First-principles data

1. CeFeGe3 [I4mm]: DFT-PBE volume 18.4 Å^3/atom
2. sulvanite VCu3S4 [P-43m]: DFT (r2SCAN) energy change ΔE on losing sulfur as a solid 1.01 eV per S atom, first-stage gravimetric sulfur release capacity 23.1 %
3. CoCeP [P63/mmc]: DFT (r2SCAN) shear modulus μ 19 GPa, modulus of elasticity 52 GPa
4. SnAuCe [F-43m]: DFT (r2SCAN) theoretical minimum direct band gap 0.36 eV